KCr4O8 [I4/m] / PBEsol+DMFT / largest screened d-shell local moment in the paramagnetic phase: 2.177 Bohr magnetons / maximum short-time (τ = 0) d-shell moment: 2.522 Bohr magnetons
rock-salt scandium monosulphide [Fm-3m, No. 225], Nb_Sc, substituted fraction x = 1/16 / PBEsol+DMFT / largest screened d-shell local moment in the paramagnetic phase: 0.198 Bohr magnetons / maximum short-time (τ = 0) d-shell moment: 1.694 Bohr magnetons
AlGaMnO4 [Cmcm, No. 63], neutral Ga_Mn, 28 atoms per supercell / PBEsol+DMFT (remark: not the ground state) / largest screened d-shell local moment in the paramagnetic phase: 4.867 Bohr magnetons / maximum short-time (τ = 0) d-shell moment: 4.880 Bohr magnetons
Hf2V3Fe [P63/mmc], (10-10) surface, 4.4 Å film / PBEsol+DMFT / largest screened d-shell local moment in the paramagnetic phase: 0.557 Bohr magnetons / maximum short-time (τ = 0) d-shell moment: 1.960 Bohr magnetons / quasiparticle mass renormalisation: 1.375
Fe2Sr2CaBa3O12 [P-4, No. 81] / PBEsol+DMFT / largest screened d-shell local moment in the paramagnetic phase: 2.571 Bohr magnetons / maximum short-time (τ = 0) d-shell moment: 2.919 Bohr magnetons
Ru4Y3Sb [C2/m, No. 12] / PBEsol+DMFT / largest screened d-shell local moment in the paramagnetic phase: 0.060 Bohr magnetons / maximum short-time (τ = 0) d-shell moment: 1.443 Bohr magnetons / quasiparticle mass renormalisation: 1.116
NiPtCoFe [R3m, No. 160], (11-20) face, 5.2 Å thick film / PBEsol+DMFT / largest screened d-shell local moment in the paramagnetic phase: 2.777 Bohr magnetons / maximum short-time (τ = 0) d-shell moment: 2.937 Bohr magnetons
Magnéli phase Ti5O9, Ca_Ti (site 5 of 6), substituted fraction x = 1/10 / PBEsol+DMFT / largest screened d-shell local moment in the paramagnetic phase: 0.834 Bohr magnetons / maximum short-time (τ = 0) d-shell moment: 1.395 Bohr magnetons
CoFe2Se4 [C2/m], (010) surface, 5.2 Å film / PBEsol+DMFT / largest screened d-shell local moment in the paramagnetic phase: 1.577 Bohr magnetons / maximum short-time (τ = 0) d-shell moment: 2.254 Bohr magnetons / quasiparticle mass renormalisation: 2.819
Ir2TaTi [P4/mmm, No. 123], (110) face, 4.1 Å thick film / PBEsol+DMFT / largest screened d-shell local moment in the paramagnetic phase: 0.081 Bohr magnetons / maximum short-time (τ = 0) d-shell moment: 1.552 Bohr magnetons / quasiparticle mass renormalisation: 1.042
Co2PtPd [P4/mmm], (110) surface, 5.6 Å film / PBEsol+DMFT / largest screened d-shell local moment in the paramagnetic phase: 1.916 Bohr magnetons / maximum short-time (τ = 0) d-shell moment: 2.005 Bohr magnetons
β-cobalt monoaluminide, Ta_Co, substituted fraction x = 1/16 / PBEsol+DMFT / largest screened d-shell local moment in the paramagnetic phase: 0.281 Bohr magnetons / maximum short-time (τ = 0) d-shell moment: 1.359 Bohr magnetons
NiLaO3 [R-3c, No. 167], substitutional vanadium on the Ni site, 25% V substitution / PBEsol+DMFT / largest screened d-shell local moment in the paramagnetic phase: 1.628 Bohr magnetons / maximum short-time (τ = 0) d-shell moment: 1.777 Bohr magnetons
MoVS2Te2 [Cm, No. 8] / PBEsol+DMFT / largest screened d-shell local moment in the paramagnetic phase: 0.675 Bohr magnetons / maximum short-time (τ = 0) d-shell moment: 1.934 Bohr magnetons / quasiparticle mass renormalisation: 1.631
CoMn2Ge [F-43m, No. 216] / PBEsol+DMFT / largest screened d-shell local moment in the paramagnetic phase: 3.315 Bohr magnetons / maximum short-time (τ = 0) d-shell moment: 3.520 Bohr magnetons
CrTi4CN4 [C2/m, No. 12], neutral V_Ti (next to 2 C and 4 N), 30 atoms per supercell / PBEsol+DMFT (remark: not the ground state) / largest screened d-shell local moment in the paramagnetic phase: 2.394 Bohr magnetons / maximum short-time (τ = 0) d-shell moment: 2.749 Bohr magnetons